DFT results

Compound	Space group	System	Functional	Result
VPd7	I4/mmm	+2% biaxial strain in the (110) plane	r2SCAN	a-axis length 3.920 angstrom; cell length c 15.65 angstrom; ρ 10.99 g/cc; average nearest-neighbour interatomic distance 2.704 angstrom; minimum first-shell coordination distance d_min of V 2.698 angstrom; longest V–neighbour distance in the first coordination sphere 2.820 angstrom
Cd6S5Te	R3	at 4.5 GPa	optB86b-vdW	computed minimum direct energy gap 0.981 eV